First-principles data

Q: What does r2SCAN+rVV10 give for rhombohedral Ca-La-Bi compound Ca₃LaBi₃ in No. 161?
A: The density ρ is 6.46 g cm⁻³, the energy above the convex hull of competing phases is -19 meV per atom and the energy of cohesion is 3.79 eV/atom.

Q: What does GGA-PBE give for the F–Si(NH)–O–Si–F dimer under +0.5% strain?
A: The destabilisation due to strain and steric congestion is 0.57 eV per dimer and the ionization energy EI is 6.01 eV.

Task: estimate the r2SCAN meta-GGA result for YNiIn in P-62m.
Answer: density ρ 7.26 g cm⁻³, energy above the convex hull of competing phases 3 meV per atom, energy of cohesion 4.27 eV/atom and DOS at EF 0.88 per eV per atom

Q: What does HSE (25% exact exchange in Si, 33% in Ge) defect energies in mass action give for as-grown Si:B (B concentration 10^19 cm⁻³, growth at 1200 °C)?
A: The log₁₀ of the hole density in cm⁻³ is 19.00, the log₁₀ solid solubility (cm⁻³) is 19.68 and the μ − μ_sat is -0.285 eV.

Q: What does r2SCAN+rVV10 give for tetragonal cesium magnesium phosphide CsMgP in No. 129?
A: The V/N is 28.4 Å³ per atom.

Task: estimate the r2SCAN meta-GGA result for monoclinic NbSe₂Cl₂ in No. 12.
Answer: density ρ 4.28 g cm⁻³, energy above the convex hull of competing phases 2 meV per atom and energy of cohesion 3.94 eV/atom

Q: What does r2SCAN meta-GGA give for the (101̄1) trigonal magnesium fluoride surface in No. 162?
A: The IP is 8.95 eV.

Task: estimate the r2SCAN meta-GGA result for L21 Rh₂MnGe.
Answer: V/N 13.8 Å³ per atom

Q: What does r2SCAN meta-GGA give for Nd2Re3Si5 in P4/mnc (remark: 4f moments left out)?
A: The magnetic moment is 0.00 μB/atom.

Q: What does our DFT code (r2SCAN) give for AlN grown in a hydrogen ambient (10^0 bar, 1100 °C, anion share 1) with Mg at a doping level of 10^16.1 cm⁻³ (remark: hydrogen from H2 or its compound with the anion, whichever gives it the lower chemical potential)?
A: The Fermi energy at 300 K is 0.278 eV, the EA − EV is 0.309 eV and the base-10 logarithm of the compensating charge per cubic centimeter is 12.4.

Q: What does VASP (PBE) give for a 20 um, 2.8E16/cm3 doped 2H-C drift region?
A: The V_(BR) is 1100 V and the electron drift velocity under breakdown conditions is 1.47 10⁷ cm/s.

Task: estimate the r2SCAN meta-GGA result for monoclinic Sr₃H₂(BH₄)₂F₂ in No. 12.
Answer: V/N 11.0 Å³ per atom

Q: What does r2SCAN meta-GGA give for BaIn2O4 in P21/m?
A: The density ρ is 6.22 g cm⁻³, the energy above the convex hull of competing phases is -18 meV per atom and the energy of cohesion is 4.77 eV/atom.

Task: estimate the r2SCAN meta-GGA result for monoclinic barium tantalum oxide Ba₅Ta₂O₁₀ in No. 5.
Answer: V/N 16.4 Å³ per atom

Task: estimate the r2SCAN meta-GGA result for the (111) orthorhombic rhodium platinum germanide RhPtGe surface in No. 62.
Answer: electron work function 5.02 eV

Q: What does r2SCAN meta-GGA give for the (012) surface of Ca2CuNiN2 in Pmmm (no spin)?
A: The surface energy γ is 1.46 J/m2.